First-principles data

[PBEsol on HSE06 geometries] wurtzite AlN, Al(i), charge 0, spin 1/2, about Cs symmetry, nucleus: Al with 4 N at 1.89 to 2.12 Å and 1 Al at 2.48 Å, 3.0 Å from the atom with the most spin, mean of 2 alike (remark: the isotropic part lacks core polarization): isotropic ²⁷Al hyperfine coupling a = 33.4 MHz, axial ²⁷Al hyperfine coupling b (A∥ = a + 2b) = 7.42 MHz
[DD-PBE0 on HSE06 geometries] corundum (Al2O3), In(Al), charge -1, spin 1/2, about C3 symmetry, nucleus: Al with 6 O at 1.85 to 1.99 Å, 4.84 Å from the atom with the most spin, mean of 3 alike (remark: this charge is never the stable one; the isotropic part lacks core polarization): isotropic ²⁷Al hyperfine coupling a = 10.3 MHz, axial ²⁷Al hyperfine coupling b (A∥ = a + 2b) = 0.35 MHz